compound	theory	distance to the nearest Ru atom (at its lowest site) [Å]	height above the clean surface's outermost atom (at its lowest site) [Å]	Bader charge (at its lowest site) [e]	magnitude of its Hirshfeld spin moment (at its lowest site) [μB]	energy in the hcp hollow less that in the fcc hollow [eV]
a single W adatom on Ru(0001) under 3% of biaxial tension	r2SCAN+rVV10	2.34	1.63	0.50	0.01	-0.458